Computed values

bare Ru(0001), ordered monolayer of the phosphonic acid C6H7O3P (R-PO(OH)2 → RPO3H* + ½ H2, R = phenyl), 4.54 molecules per nm², 2 per cell by rev-vdW-DF2 (remark: this kind of calculation missed its lab check) => SAM thickness (uncoated surface's top atom to molecules' top atom, H atoms excluded) 7.3 Å